* Bi2TmO4Br [P4/mmm, no. 123], (001) in-plane biaxial strain of +0.75%: v2-sregTM magnetization M 0.25 μB per atom